Simulation summary

Crystal; Space group; Case; Functional; Remark; Conduction band minimum below the vacuum level [eV]; experiment
Nb2O5; Pmmn; (010)-oriented surface, 6.4 Å thick layer; DFT (PBEsol); -; 3.87; Nb2O5 (phase not stated): electron affinity = 4.25 eV (from conduction band minimum versus vacuum)
chalcopyrite CdGeAs2; -; (110)-oriented surface, 12.6 Å thick layer; DFT (r2SCAN); -; 4.37; -
Na6SbBi; P-6m2; (11-20)-oriented surface, 10.7 Å thick layer; hybrid DFT (HSE06); -; 2.92; -
SnPtS2Se2; Pm; 2D form, 1 ML; DFT-LDA; doubtful; 4.71; -
hexagonal Na3Bi; P63/mmc; (0001) surface, 19.2 Å film; DFT (r2SCAN); -; 2.44; -
GeSi2C2Sn; P3m1; (11-20)-oriented surface, 7.1 Å thick layer; DFT (PBE); -; 4.20; -
In2GaP3; I-4m2; (100) surface, 8.1 Å film; HSE06@PBE; -; 3.75; -
InGa2P2As; -; (100) slab, thickness ≈ 8 Å, indices referred to the ordered cell; DFT-LDA; -; 4.06; -